| formula | symmetry | method | conduction-band effective mass [m_0] |
|---|---|---|---|
| B2NP | C2/m | r²SCAN+rVV10 | 0.28 |